Calculated properties

Formula; Space group; Theory; Remark; Energy of mixing from Ti3Mo5 and Nb3Mo5 in the Im-3m structure [meV/atom]
Ti2NbMo5; #139; r2SCAN+rVV10; doubtful: it includes the strain energy of another functional's geometry; -4.482